| crystal | space group | case | method | remark | charge-state transition level (0/-) referenced to the VBM [eV] | pressure coefficient of the (0/-1) transition level relative to the valence band maximum [meV/GPa] | shift per unit pressure of the (0/-1) trap depth measured from the conduction band edge, EC − ET [meV/GPa] |
|---|---|---|---|---|---|---|---|
| CaF₂ | Fm3̄m, cubic | V_{F}–Y_{Ca}, charge-state-specific ground-state geometry | hybrid DFT (HSE06) | not checked against measurements | 9.10 | 42 | 34 |